Calculated properties

palladium diselenide (space group Pa-3, no. 205) by r²SCAN -> mean Pd Bader volume 17.2 Å³, mean Se Bader volume 21.7 Å³
Zr4Al2CN (space group P-3m1) by r²SCAN -> shear modulus G 98.1 GPa, elastic modulus (E) 238 GPa, Poisson's ratio 0.22, crystallographic density D$_{x}$ 5.47 g/cm^3, hydrostatic bulk modulus 139 GPa, universal anisotropy factor A$_{U}$ 0.10